Cr3MnRh4 (I4/mmm, tetragonal) by r²SCAN → electrons per atom (filled shells, Cr 3d) 4.9, band centre from the Fermi level (filled shells, Cr 3d) -2.01 eV, electrons per atom (filled shells, Mn 3d) 5.5, band centre from the Fermi level (filled shells, Mn 3d) -2.91 eV, electrons per atom (filled shells, Rh 4d) 8.3, band centre from the Fermi level (filled shells, Rh 4d) -2.80 eV
GaGe2SrZn (I-4m2, tetragonal) by r²SCAN → reflectance (450 nm) 61 %, reflectance (550 nm) 61 %, reflectance (633 nm) 60 %, reflectance (650 nm) 59 %
Ga4RuSc5 (P4/mmm, tetragonal) by r²SCAN → resistivity times mean free path along worst axis 23.8 ×10⁻¹⁶ Ω m²
AuLi7N2 (Cmmm, orthorhombic) by r2SCAN shifted to the HSE06 gap + spin-orbit coupling → refractive index at 589 nm (along a) 4.06, refractive index at 589 nm (along b) 4.29, refractive index at 589 nm (along c) 3.17
B2Co3Zn (C2/m, monoclinic) by r²SCAN → states at the Fermi level per eV per atom of its element (Co 3d) 0.52, states at the Fermi level per eV per atom of its element (Zn 3d) 0.013, states at the Fermi level per eV per atom of its element (B 2p) 0.090
Ba2GaIn4Sn3 (P-4m2, tetragonal), 119Sn nuclear gamma resonance (NGR) spectrum by r²SCAN → mean isomer shift against CaSnO3 or SnO2 2.12 mm/s
Ge2NiTb3 (Pnma, orthorhombic) by r²SCAN → net moment without 4f moments 0.89 μB per formula unit, magnetisation without 4f moments 0.077 T, spin polarisation at Fermi level percent without 4f moments 21
Cs2Gd6N2Te7 (C2/m, monoclinic) by r2SCAN+rVV10 → electrons per atom (filled shells, N 2p) 4.0, band centre from the valence band top (filled shells, N 2p) -2.14 eV, electrons per atom (filled shells, Te 5s) 1.7, band centre from the valence band top (filled shells, Te 5s) -10.37 eV, electrons per atom (filled shells, Te 5p) 4.7, band centre from the valence band top (filled shells, Te 5p) -1.84 eV
F9K3Mg2Zn (P-3m1, trigonal) by r²SCAN → mean Bader charge (K) 0.89 e, mean Bader charge (Mg) 1.79 e, mean Bader charge (Zn) 1.52 e, mean Bader charge (F) -0.86 e
CaF2H2Rb2 (I4/mmm, tetragonal) by r²SCAN → calculated least direct gap 4.41 eV
SrAgTe2S4 (I-42m) by r²SCAN → permittivity at 633 nm (ε1) -5.5, permittivity at 633 nm (ε2) 10
CaMgS2 (Cmcm, orthorhombic) by r²SCAN (remark: elastically unstable) → density 2.39 g/cm³